DFT results

r²SCAN with spin–orbit coupling predicts that CoFe14V (Cmmm) has a magnetic anisotropy constant of 0.040 MJ/m³ and a magnetic anisotropy energy of 0.0029 meV per magnetic atom. r²SCAN with spin–orbit coupling gives Co12ScB6 (R-3m) a magnetic anisotropy constant of -0.63 MJ/m³ and a magnetic anisotropy energy of -0.12 meV per magnetic atom. r²SCAN with spin–orbit coupling gives Mn3GeC (Cmcm) a magnetic anisotropy constant of 0.055 MJ/m³ and a magnetic anisotropy energy of 0.0067 meV per magnetic atom. r²SCAN with spin–orbit coupling predicts that AuV6As (Pm-3) has a magnetic anisotropy constant of -0.53 MJ/m³ and a magnetic anisotropy energy of -0.062 meV per magnetic atom.